Calculations on the (11-20) surface plane of KCrOsO6 in P312, #149 (10.2 Å thick film) with DFT (r2SCAN) (remark: not the ground state) yield a CBM depth below vacuum of 5.73 eV.

With DFT (r2SCAN), we obtain for the (010) surface plane of MgPb2SSe2 in Imm2, #44 (8.8 Å thick film) a calculated electronic band gap of 1.05 eV.

With SevenNet-0 (machine-learned potential), we obtain for the (010) surface plane of Ge6TeSe5 in Cm, #8 (17.8 Å thick film) a surface energy per unit area of 0.21 J/m2.

Calculations on the In_Mg defect in Mg2Pd8Zn in Cmmm, #65 (1 out of 6) with PET-OMat-S (machine-learned potential) yield a substitution energy of 0.19 eV.

Calculations on ordered Ga0.4Al0.6Sb in I-4m2, #119 with HISS yield a calculated electronic band gap of 1.69 eV.

With mBEEF, we obtain for Pb5SSe3Te in Cm, #8 (remark: doubtful: it includes the strain energy of another functional's geometry) a ΔHf of -0.50 eV per atom.

With r²SCAN+D3(BJ), we obtain for Te2P2S in C2/m, #12 a VRH shear modulus G of 26.05 GPa, an E_VRH of 64.05 GPa and a Hill-averaged Poisson ratio of 0.229.

Calculations on a 2D form of InSbTe3 in Pnma, #62 (4L) with DFT (LDA) yield a calculated electronic band gap of 0.42 eV.

Calculations on TiPt2Se3Te3 in P3m1, #156 with PBEsol+DMFT yield a maximum long-time d-shell magnetic moment in the paramagnetic phase of 0.397 μ_B and a max. instantaneous d moment of 1.503 μ_B.

Calculations on the neutral N_i defect in Zr4AlAs in P4/mcc, #124 (periodic cell with 24 atoms) with DFT (r2SCAN) yield a density of states N(E) averaged over approximately EF ± 0.4 eV of 0.621 states/eV per atom.

With DFT-PBEsol, we obtain for the Ga_Ge defect in BaInAuGe2 in I4mm, #107 (1 out of 10) a density of states N(E) averaged over approximately EF ± 0.4 eV of 0.366 states/eV per atom.

With LAK, we obtain for Sr2SO5 in C2, #5 a mean atomic volume of 15.7 Å^3/atom.